Task: estimate the r²SCAN ΔSCF on r²SCAN+rVV10 geometries result for a C atom (bonded to 3 H and Al; one of 2 alike) of intact adsorbed AlMe2(OiPr) on amorphous SiO₂ with 4.1 Si-CH₃ groups/nm² (adsorbed at an areal density of 0.69/nm²) (remark: its lab check passed, but had no case like this; one small patch, and a learned potential made the glass).
Answer: EB(C 1s) (adsorbate-free surface E_vac = 0, calibrated to one experimental line) 288.02 eV